Computed values

[diffusion Monte Carlo on cohesion (with LDA's fixed nodes, against r2SCAN+rVV10)] K2LiSb in Cmcm: diffusion Monte Carlo correction to the cohesive energy = -0.09 eV per atom
[diffusion Monte Carlo on cohesion (with LDA's fixed nodes, against r2SCAN+rVV10)] Li3P11 in R3: diffusion Monte Carlo correction to the cohesive energy = -0.19 eV per atom